Relaxed structures from a DFT study of vanadium (V, which isn't a vacancy) on Si's site in SiC (P63mc)

They can include metastable forms and reference structures, such as a clean host or a free molecule. Learned potentials proposed many of the starting structures, and made any amorphous part.

A periodic cell (C200Si199V, charge -1, net moment 2 μB), relaxed in r2SCAN:
400
Lattice="15.3893 0 0 -7.6947 13.3275 0 0 0 20.1545" pbc="T T T"
Si 6.154 0.001 0.003
Si 9.233 0.001 0.002
Si 12.312 0.001 0.002
Si 1.538 2.666 0.02
Si 4.619 2.668 -0.002
Si 7.694 2.667 0
Si 10.772 2.667 0
Si 13.847 2.668 -0.002
Si -3.079 5.332 0
Si -0.004 5.333 -0.002
Si 3.081 5.333 -0.002
Si 6.156 5.332 0
Si 9.233 5.332 0
Si -4.618 7.997 0
Si -1.541 7.996 0
Si 1.538 7.996 0.002
Si 4.618 7.996 0
Si 7.694 7.997 0
Si -6.156 10.662 0
Si -3.079 10.662 0
Si -0.001 10.662 0.002
Si 3.078 10.662 0.002
Si 6.156 10.662 0
Si -4.618 13.324 -0.002
Si 7.694 13.324 -0.002
C 6.155 0 1.89
C 9.233 0.001 1.889
C 12.311 0 1.89
C 1.538 2.666 1.919
C 4.626 2.67 1.876
C 7.696 2.667 1.886
C 10.77 2.667 1.886
C 13.84 2.67 1.876
C -3.08 5.332 1.887
C -0.009 5.338 1.876
C 3.085 5.338 1.876
C 6.157 5.332 1.887
C 9.233 5.332 1.888
C -4.618 7.997 1.888
C -1.542 7.998 1.886
C 1.538 7.997 1.89
C 4.619 7.998 1.886
C 7.695 7.997 1.888
C -6.156 10.661 1.887
C -3.078 10.66 1.886
C -0.001 10.662 1.889
C 3.078 10.662 1.889
C 6.155 10.66 1.886
C -4.616 13.318 1.876
C 7.693 13.318 1.876
Si -0.025 1.763 2.525
Si 3.101 1.763 2.525
Si 6.157 1.78 2.523
Si 9.233 1.779 2.52
Si 12.309 1.78 2.523
Si -1.538 4.442 2.518
Si 4.614 4.442 2.518
Si 7.694 4.443 2.52
Si 10.772 4.443 2.52
Si 1.538 4.471 2.525
Si -3.079 7.108 2.52
Si -0.004 7.109 2.523
Si 3.081 7.109 2.523
Si 6.155 7.108 2.52
Si 9.233 7.108 2.52
Si -4.618 9.774 2.52
Si -1.541 9.773 2.52
Si 1.538 9.773 2.521
Si 4.618 9.773 2.52
Si 7.694 9.774 2.52
Si -6.156 12.442 2.518
Si -3.08 12.436 2.523
Si -0.001 12.44 2.521
Si 3.078 12.44 2.521
Si 6.156 12.436 2.523
C -0.13 1.703 4.366
C 3.206 1.703 4.366
C 6.183 1.779 4.416
C 9.233 1.777 4.415
C 12.283 1.779 4.416
C -1.541 4.444 4.413
C 4.618 4.444 4.413
C 7.696 4.444 4.415
C 10.77 4.444 4.415
C 1.538 4.592 4.366
C -3.081 7.11 4.415
C -0.016 7.132 4.416
C 3.093 7.132 4.416
C 6.158 7.11 4.415
C 9.233 7.108 4.415
C -4.618 9.771 4.415
C -1.539 9.774 4.415
C 1.538 9.777 4.416
C 4.616 9.774 4.415
C 7.694 9.771 4.415
C -6.156 12.438 4.413
C -3.065 12.414 4.416
C 0.002 12.438 4.416
C 3.075 12.438 4.416
C 6.142 12.414 4.416
Si 6.156 0 5.035
Si 9.233 0.001 5.037
Si 12.31 0 5.035
V 1.538 2.666 4.967
Si 4.63 2.655 5.034
Si 7.702 2.666 5.039
Si 10.764 2.666 5.039
Si 13.836 2.655 5.034
Si -3.076 5.33 5.037
Si 0.002 5.349 5.034
Si 3.075 5.349 5.034
Si 6.153 5.33 5.037
Si 9.233 5.332 5.038
Si -4.618 7.997 5.038
Si -1.544 8.004 5.039
Si 1.538 7.998 5.035
Si 4.62 8.004 5.039
Si 7.695 7.997 5.038
Si -6.156 10.665 5.037
Si -3.075 10.656 5.039
Si -0.001 10.662 5.037
Si 3.078 10.662 5.037
Si 6.151 10.656 5.039
Si -4.601 13.321 5.034
Si 7.678 13.321 5.034
C 6.155 0 6.928
C 9.233 0.001 6.928
C 12.311 0 6.928
C 4.619 2.667 6.93
C 7.696 2.668 6.93
C 10.77 2.668 6.93
C 13.847 2.667 6.93
C -3.079 5.332 6.928
C -0.003 5.334 6.93
C 3.08 5.334 6.93
C 6.156 5.332 6.928
C 9.233 5.332 6.929
C -4.618 7.997 6.929
C -1.542 7.998 6.93
C 1.538 7.997 6.928
C 4.619 7.998 6.93
C 7.695 7.997 6.929
C -6.156 10.662 6.928
C -3.079 10.66 6.93
C -0.001 10.662 6.928
C 3.078 10.662 6.928
C 6.156 10.66 6.93
C -4.617 13.325 6.93
C 7.693 13.325 6.93
C 1.538 2.666 7.022
Si 1.538 0.9 7.562
Si 4.612 0.891 7.555
Si 7.693 0.89 7.556
Si 10.773 0.89 7.556
Si 13.854 0.891 7.555
Si 0.009 3.549 7.562
Si 3.068 3.549 7.562
Si 6.152 3.553 7.557
Si 9.233 3.555 7.559
Si 12.314 3.553 7.557
Si -1.537 6.218 7.557
Si 1.538 6.215 7.555
Si 4.614 6.218 7.557
Si 7.693 6.219 7.557
Si 10.773 6.219 7.557
Si -3.079 8.885 7.559
Si -0.001 8.884 7.556
Si 3.077 8.884 7.556
Si 6.155 8.885 7.559
Si 9.233 8.887 7.557
Si -4.617 11.554 7.557
Si -1.541 11.552 7.556
Si 1.538 11.551 7.556
Si 4.618 11.552 7.556
Si 7.694 11.554 7.557
C 1.538 0.877 9.469
C 4.615 0.889 9.456
C 7.694 0.889 9.454
C 10.772 0.889 9.454
C 13.851 0.889 9.456
C -0.011 3.56 9.469
C 3.088 3.56 9.469
C 6.157 3.555 9.456
C 9.233 3.555 9.456
C 12.309 3.555 9.456
C -1.541 6.222 9.456
C 1.538 6.219 9.456
C 4.618 6.222 9.456
C 7.694 6.22 9.455
C 10.772 6.22 9.455
C -3.079 8.885 9.456
C -0.001 8.885 9.454
C 3.077 8.885 9.454
C 6.156 8.885 9.456
C 9.233 8.885 9.455
C -4.617 11.549 9.456
C 7.693 11.549 9.456
C -1.54 11.551 9.454
C 1.538 11.551 9.453
C 4.616 11.551 9.454
Si 0.001 -0.001 10.079
Si 3.076 -0.001 10.079
Si 6.153 0.002 10.075
Si 9.233 0.001 10.075
Si 12.313 0.002 10.075
Si -1.54 2.668 10.079
Si 1.538 2.666 10.068
Si 4.617 2.668 10.079
Si 7.694 2.666 10.076
Si 10.772 2.666 10.076
Si -3.078 5.331 10.076
Si -0.003 5.331 10.079
Si 3.079 5.331 10.079
Si 6.155 5.331 10.076
Si 9.233 5.332 10.076
Si -4.618 7.997 10.076
Si -1.54 7.996 10.076
Si 1.538 7.994 10.075
Si 4.616 7.996 10.076
Si 7.694 7.997 10.076
Si -6.156 10.663 10.076
Si -3.079 10.662 10.076
Si -0.001 10.662 10.075
Si 3.078 10.662 10.075
Si 6.156 10.663 10.076
C 3.079 -0.001 11.971
C 6.156 0 11.967
C 9.233 0 11.966
C 12.31 0 11.967
C 15.387 -0.001 11.971
C 1.538 2.666 11.967
C 4.618 2.665 11.971
C 7.694 2.665 11.967
C 10.772 2.665 11.967
C 13.848 2.665 11.971
C -3.078 5.331 11.967
C -0.001 5.334 11.971
C 3.077 5.334 11.971
C 6.155 5.331 11.967
C 9.233 5.331 11.967
C -4.617 7.997 11.967
C -1.539 7.997 11.967
C 1.538 7.998 11.967
C 4.616 7.997 11.967
C 7.694 7.997 11.967
C -6.156 10.662 11.967
C -3.078 10.663 11.967
C 0 10.663 11.966
C 3.077 10.663 11.966
C 6.155 10.663 11.967
Si 0 1.778 12.596
Si 3.077 1.778 12.596
Si 6.155 1.777 12.598
Si 9.233 1.777 12.596
Si 12.311 1.777 12.598
Si -1.539 4.443 12.597
Si 1.538 4.442 12.596
Si 4.616 4.443 12.597
Si 7.694 4.443 12.596
Si 10.772 4.443 12.596
Si -3.078 7.108 12.596
Si 0 7.109 12.598
Si 3.077 7.109 12.598
Si 6.155 7.108 12.596
Si 9.233 7.108 12.596
Si -4.617 9.774 12.596
Si -1.539 9.774 12.596
Si 1.538 9.774 12.596
Si 4.616 9.774 12.596
Si 7.694 9.774 12.596
Si -6.156 12.44 12.597
Si -3.078 12.44 12.598
Si -0.001 12.439 12.596
Si 3.077 12.439 12.596
Si 6.155 12.44 12.598
C -0.001 1.777 14.494
C 3.077 1.777 14.494
C 6.156 1.777 14.494
C 9.233 1.777 14.492
C 12.31 1.777 14.494
C -1.54 4.443 14.493
C 1.538 4.443 14.494
C 4.616 4.443 14.494
C 7.694 4.443 14.492
C 10.772 4.443 14.492
C -3.078 7.109 14.492
C 0 7.109 14.494
C 3.077 7.109 14.494
C 6.155 7.109 14.492
C 9.233 7.108 14.492
C -4.617 9.774 14.492
C -1.539 9.774 14.492
C 1.538 9.774 14.492
C 4.616 9.774 14.492
C 7.694 9.774 14.492
C -6.156 12.439 14.493
C -3.078 12.439 14.494
C 0 12.439 14.492
C 3.077 12.439 14.492
C 6.154 12.439 14.494
Si 0 0.001 15.116
Si 3.077 0.001 15.116
Si 6.156 0 15.116
Si 9.233 0 15.116
Si 12.31 0 15.116
Si -1.539 2.666 15.116
Si 1.538 2.666 15.117
Si 4.616 2.666 15.116
Si 7.694 2.665 15.115
Si 10.772 2.665 15.115
Si -3.078 5.331 15.115
Si 0 5.331 15.116
Si 3.077 5.331 15.116
Si 6.155 5.331 15.115
Si 9.233 5.331 15.115
Si -4.617 7.997 15.115
Si -1.539 7.997 15.115
Si 1.538 7.997 15.116
Si 4.616 7.997 15.115
Si 7.694 7.997 15.115
Si -6.156 10.662 15.115
Si -3.078 10.662 15.115
Si 0 10.663 15.116
Si 3.077 10.663 15.116
Si 6.155 10.663 15.115
C 0 0 17.005
C 3.077 0 17.005
C 6.156 0 17.005
C 9.233 0 17.005
C 12.31 0 17.005
C -1.539 2.666 17.005
C 1.538 2.666 17.005
C 4.616 2.666 17.005
C 7.695 2.666 17.004
C 10.771 2.666 17.004
C -3.079 5.332 17.002
C -0.001 5.331 17.005
C 3.077 5.331 17.005
C 6.156 5.332 17.002
C 9.233 5.332 17.003
C -4.617 7.997 17.003
C -1.54 7.998 17.004
C 1.538 7.998 17.005
C 4.616 7.998 17.004
C 7.694 7.997 17.003
C -6.156 10.662 17.002
C -3.078 10.662 17.004
C 0 10.662 17.005
C 3.077 10.663 17.005
C 6.155 10.662 17.004
Si 1.538 0.891 17.639
Si 4.616 0.889 17.636
Si 7.694 0.889 17.637
Si 10.772 0.889 17.637
Si 13.85 0.889 17.636
Si 0.001 3.554 17.639
Si 3.076 3.554 17.639
Si 6.156 3.555 17.634
Si 9.233 3.555 17.635
Si 12.31 3.555 17.634
Si -1.54 6.22 17.634
Si 1.538 6.22 17.636
Si 4.617 6.22 17.634
Si 7.694 6.22 17.635
Si 10.772 6.22 17.635
Si -3.079 8.885 17.635
Si -0.001 8.885 17.637
Si 3.077 8.885 17.637
Si 6.155 8.885 17.635
Si 9.233 8.885 17.635
Si -4.618 11.55 17.634
Si 7.694 11.55 17.634
Si -1.54 11.551 17.637
Si 1.538 11.551 17.637
Si 4.616 11.551 17.637
C 1.538 0.89 19.533
C 4.617 0.889 19.529
C 7.694 0.889 19.531
C 10.772 0.889 19.531
C 13.849 0.889 19.529
C 0.001 3.554 19.533
C 3.076 3.554 19.533
C 6.158 3.556 19.526
C 9.233 3.555 19.529
C 12.308 3.556 19.526
C -1.542 6.221 19.526
C 1.538 6.221 19.529
C 4.619 6.221 19.526
C 7.695 6.22 19.529
C 10.771 6.22 19.529
C -3.079 8.885 19.529
C -0.001 8.885 19.531
C 3.077 8.885 19.531
C 6.156 8.885 19.529
C 9.233 8.885 19.529
C -4.618 11.548 19.526
C 7.694 11.548 19.526
C -1.54 11.551 19.531
C 1.538 11.551 19.532
C 4.616 11.551 19.531
